{"formula": "amorphous gallium zinc oxide with an atomic Ga:Zn ratio of 1:5", "case": "O atom (bonded to 1 Ga and 2 Zn at 1.82 to 1.96 Å) (the higher in coupling of 2 such), defect-free, quenched sample 7", "xc": "LAK on r²SCAN geometries", "remark": "such values missed their lab check; a learned potential made the glass", "nuclear quadrupole coupling constant C_Q of ¹⁷O [MHz]": 4.94}
{"formula": "corundum (alumina)", "case": "Pt_i center, net spin 0 μB at charge +4 and 1 μB at charge +3", "xc": "HSE06", "remark": "the same atoms are lower as another defect; an unsure charge correction; such barriers missed their lab check, and real ones can be far lower", "activation barrier for capture of an electron at charge +4, Marcus model [eV]": 2.45, "height of the crossing point above the initial-state minimum in the configuration coordinate diagram, hole capture at q = +3 [eV]": 0.03, "hole capture barrier from Marcus theory (initial charge state +3) [eV]": 0.02}
{"formula": "hydroxylated α-cristobalite SiO2(101) (single silanols, 4.9 OH/nm²)", "case": "band of the antisymmetric C-H stretch of CH3 bonded to Si (6 modes per cell) at the reacting site before the step O-SiMe3* + SiH(NMe2)3 → O-SiH(NMe2)2* + SiMe3(NMe2) (earlier: SiMe3(NMe2) binds at O-H and loses NMe2 as HNMe2), 1.6 nm² cell", "xc": "rev-vdW-DF2", "remark": "not checked against measurements", "out-of-plane IR intensity per cell [km/mol]": 14}
{"formula": "amorphous Ta2O5 surface with OH at an areal density of 4.7 nm⁻²", "case": "C atom (in C8H20N2OTa; bonded to 2 H, N and C; C-N 1.46 Å, C-C 1.52 Å) of the adsorbed product of the step O-Ta(NtBu)(NEt2)2* + H2O → O-Ta(NtBu)(NEt2)(OH)* + HNEt2 (earlier: Ta(NtBu)(NEt2)3 binds at O-H and loses NEt2 as HNEt2), coverage 0.79 per nm²", "xc": "PBEsol ΔSCF on r²SCAN+rVV10 geometries", "remark": "not checked against measurements; one small patch, and a learned potential made the glass; the surface is metastable, as it has a lower form; the product may have lower forms", "core-level C 1s binding-energy shift (relative to C bonded to 2 H, N and C in gaseous Ta(NtBu)(NEt2)3, a mean over 6 such atoms) [eV]": -0.76}
{"formula": "a single Na adatom on bare Si(100), with buckled dimers (p(2×2))", "xc": "PBEsol", "remark": "the same calculation in r2SCAN+rVV10 missed its lab check on metal adatoms; probably depends on the cell's size", "energy change on adsorbing an isolated atom on the surface (negative if bound) [eV]": -2.286}
{"formula": "amorphous gallium zinc oxide with an atomic Ga:Zn ratio of 1:2", "case": "O atom (neighbours Ga at 1.83 Å (which has 4 O), Zn at 1.95 Å (4 O), Zn at 1.96 Å (4 O), Zn at 2.38 Å (4 O); 2.55 Å from the defect) at interstitial H (charge -1; as H on metal; nearest metals Zn at 1.7 Å, Zn at 1.8 Å, Zn at 1.9 Å, Zn at 2.6 Å and Zn at 3.3 Å)", "xc": "LAK on r²SCAN geometries", "remark": "such values missed their lab check; a learned potential made the glass; usually not the lowest form at this charge", "nuclear quadrupole coupling constant C_Q of ¹⁷O [MHz]": -3.62, "EFG tensor asymmetry": 0.53}
{"formula": "HCl-dosed β-Si3N4(0001) with 6.0 nm⁻² OH and 6.0 nm⁻² NH, at HCl coverage 0.7 nm⁻²", "case": "reaction HCl(g) → HCl(surface, split or whole), 1.50 nm² cell", "xc": "rev-vdW-DF2//r²SCAN+rVV10", "remark": "not checked against measurements; the starting surface has a lower form", "avg. reaction energy, zero to current coverage [eV]": -0.47}
{"formula": "InAl3P4", "sg": "P-43m", "case": "interstitial Ag, an ordered alloy", "xc": "HSE06", "nearest-neighbor Ag-P distance (charge state +1) [Å]": 2.52, "nearest-neighbor Ag-P distance (charge state -1) [Å]": 2.43}
{"formula": "8-cation-layer free-standing (110) slab of α-PbO2-structured GeO2 (Pbcn)", "case": "indexed on a 4.3 × 5.3 × 4.8 Å cell, bare", "xc": "r²SCAN+rVV10", "remark": "not checked against measurements; the k-mesh can miss a band edge", "bulk-referenced electron affinity (average of the two surfaces) [eV]": 5.53}
{"formula": "trinickel silicide", "sg": "Pm-3m, #221", "case": "He bound to the Si vacancy", "xc": "RPBE on rescaled r²SCAN geometries", "remark": "not checked against measurements", "log10 of the vacancy-to-host-atom ratio at which half of the helium is trapped at 100 °C": -46.1, "log10 of the vacancy-to-host-atom ratio at which half of the helium is trapped at 400 °C": -25.6, "log10 of the vacancy-to-host-atom ratio at which half of the helium is trapped at 800 °C": -16.1}
{"formula": "GaSb:S (F-43m, N_S = 5.5×10²⁰ cm⁻³, 3.12% of Sb sites)", "case": "periodic array of neutral dopants, at the undoped r2SCAN+rVV10 lattice, site symmetry -43m", "xc": "r2SCAN", "remark": "not checked against measurements", "average S nearest-neighbor distance [Å]": 2.523, "S displacement from the substitutional site [Å]": 0.00, "average distance from the original host atom to its nearest neighbors before substitution [Å]": 2.643}
{"formula": "I-substituted ZnSe (F-43m, Se-site dopant fraction 6.25%, dopant concentration 1.4×10²¹ cm⁻³)", "case": "periodic array of neutral dopants, at the undoped r2SCAN lattice, no spin-orbit coupling", "xc": "TASK on r²SCAN geometries", "remark": "not checked against measurements", "band velocity renormalization v/v_undoped at the Fermi surface (corrected for Brillouin-zone folding)": 1.02, "unfolded spectral weight at the Fermi wave vector kF [%]": 94, "projection of the band onto I atoms at the Fermi surface [%]": 2.2, "host band weight on the substitution site before doping (at the Fermi surface) [%]": 2.7}
{"formula": "amorphous Ta2O5 between TiN(001) electrodes with 5.2 more O per nm²", "case": "added O atom (bonded to 2 Ti at 1.82 to 1.95 Å and 1 Ta at 2.18 Å; 1.8 Å into the amorphous Ta2O5 from the electrode's outer plane) at interstitial O (1.8 Å into the amorphous Ta2O5 from the electrode's outer plane) in a stack", "xc": "LAK ΔSCF on r²SCAN geometries", "remark": "atoms' shifts narrowly missed their lab check; one small model of the interface; includes a wider rearrangement of the stack; the oxide's binding energies are probably too high", "Fermi-level-referenced O 1s binding energy (calibrated with one measured line) [eV]": 529.84}
{"formula": "amorphous mixed oxide of indium, gallium and zinc in the atomic proportions 1:1:2", "case": "Zn atom (bonded to 4 O; 3.52 Å from the defect) at an O vacancy holding two H (charge +2; as one H on metal and a hydroxyl; the missing O was bonded to 1 In, 1 Ga and 2 Zn; nearest metals Zn at 2.0 Å, Zn at 2.0 Å, In at 2.2 Å, Ga at 2.4 Å and Zn at 3.4 Å)", "xc": "r2SCAN", "remark": "not checked against measurements; a learned potential made the glass; without the cell's charged background, about 0.2 eV higher per unit of positive charge; with the core hole its sign may differ", "Zn 1s BE shift (initial state only) vs. mean Zn BE of the defect-free film [eV]": -0.33, "initial-state zinc 1s core-electron binding energy minus that of the same atom without the defect [eV]": -0.01}
{"formula": "reaction (CH3)2NNH2* → N(CH3)2* + NH2* on Ir(111) precovered with 2.5 Me-amd per nm²", "case": "1.61 nm² cell, Me-amd: N,N'-dimethylacetamidinate", "xc": "RPBE//rev-vdW-DF2", "remark": "the reactant is unbound in this method, so this means little", "Ea from the adsorbed reactant [eV]": 0.50}
{"formula": "amorphous indium zinc oxide with an atomic In:Zn ratio of 1:3", "case": "Zn atom (bonded to 4 O; 2.33 Å from the defect) at interstitial H (charge +1; as a hydroxyl; nearest metals Zn at 2.3 Å, In at 2.5 Å, In at 2.5 Å, In at 2.7 Å and In at 2.8 Å)", "xc": "LAK on r²SCAN geometries", "remark": "such values missed their lab check; a learned potential made the glass", "⁶⁷Zn quadrupole coupling constant (C_Q) [MHz]": -17.2}
{"formula": "wurtzite GaN co-doped with Mg (8.33% of cation sites) and Hf (8.33% of cation sites)", "case": "(0001) film at +2% biaxial strain, one quasi-random Ga40Mg4Hf4N48 cell, uniform polarization reversal through the layered hexagonal structure", "xc": "r²SCAN+rVV10", "remark": "not checked against measurements", "ferroelectric switching barrier [meV per formula unit]": 342.7, "ΔE(reversed − initial), same dopant site occupancy [meV per formula unit]": 2.1, "Ps = ΔP/2 along the c axis [μC/cm2]": 118.0}
{"formula": "am-InGaZnO4", "case": "O atom (of those within 4 Å) whose 1s level changes most at an O vacancy (charge +2)", "xc": "HSE06 on r²SCAN geometries", "remark": "such values missed their lab check; a learned potential made the glass; some sites include a lasting rearrangement of the glass", "mean magnitude of the ¹⁷O quadrupolar coupling constant C_Q over 71 sites [MHz]": 3.86, "smallest magnitude of C_Q = e²qQ/h for ¹⁷O among 71 sites [MHz]": 1.01, "¹⁷O C_Q magnitude (max of 71 sites) [MHz]": 7.15, "variability (1 SD) in the magnitude of the ¹⁷O QCC (C_Q) across 71 sites [MHz]": 1.51, "average absolute ¹⁷O quadrupole coupling constant C_Q for the 5 sites where O is bonded to 2 In and 1 Ga [MHz]": 5.04}
{"formula": "the reaction AlCpCl* → AlCl* + (Cp)* on Al/Cu-terminated η2-CuAl(001) (axes b < c < a)", "xc": "RPBE//rev-vdW-DF2", "remark": "this method puts whole depositions too far uphill", "ΔEr (each adsorbed species calculated separately) [eV]": 0.09}
{"formula": "zinc-blende indium phosphide", "case": "Va_P–H_i complex, charge +1, spin 1/2, about Cs symmetry", "xc": "HSE06", "remark": "this charge is never the stable one", "total hydrogen spin population [electrons]": 0.10, "total indium spin population [electrons]": 0.58, "total phosphorus spin population [electrons]": 0.32}
{"formula": "amorphous HfO2 surface with 6.7 OH per square nanometre", "case": "recoil ejection of Hf(OH) from the surface, kick along the outward normal to the group Hf(OH) as a whole, which has 6 Hf-O bonds to the surface and whose Hf lies 2.22 Å below the highest atom, 1.19 nm² cell at 0 K, one trajectory after a recoil of 14.71 eV", "xc": "r²SCAN molecular dynamics", "remark": "may be off, as the trajectory didn't conserve energy well; a learned potential made the glass", "ΔE_pot(t = 146.52 fs) [eV]": 8.74, "ΔE_pot(t = 181.93 fs) [eV]": 9.30, "ΔE_pot(t = 214.24 fs) [eV]": 9.74, "ΔE_pot(t = 248.78 fs) [eV]": 10.48}
{"formula": "amorphous mixed oxide of indium, gallium and zinc in the atomic proportions 1:1:4", "case": "Ga atom (bonded to 4 O; 3.56 Å from the defect) at interstitial H (charge -1; as H on metal; nearest metals Zn at 1.6 Å, Zn at 1.8 Å, Zn at 2.7 Å, Zn at 3.0 Å and Ga at 3.1 Å)", "xc": "LAK on r²SCAN geometries", "remark": "such values missed their lab check; a learned potential made the glass; usually not the lowest form at this charge", "⁷¹Ga quadrupolar coupling constant C_Q [MHz]": -11.9}
{"formula": "amorphous indium gallium oxide with an atomic In:Ga ratio of 3:1", "case": "In atom (neighbours O at 2.16, 2.18, 2.21, 2.29, 2.39 and 2.60 Å; H at 1.84 Å; nearest metal In at 3.28 Å; 1.84 Å from the defect) at interstitial H (charge -1; as H on metal; nearest metals In at 1.8 Å, In at 2.1 Å, In at 2.3 Å, In at 2.8 Å and In at 3.5 Å)", "xc": "r2SCAN", "remark": "such values missed their lab check, which had only other elements; a learned potential made the glass; usually not the lowest form at this charge; the sign means little, as η is near 1", "C_Q(¹¹⁵In) [MHz]": 227, "EFG tensor asymmetry": 0.90}
{"formula": "Mn impurity at the (20-21) symmetric tilt boundary with [1-210] tilt axis in hexagonal close-packed Ru", "case": "one solute atom per 0.72 nm²", "xc": "PBEsol", "remark": "only its sign in r2SCAN was checked against measurements", "Rice-Wang ΔW_sep per solute, most favorable free-surface site on either side of the fracture (< 0 embrittling) [eV]": -0.24}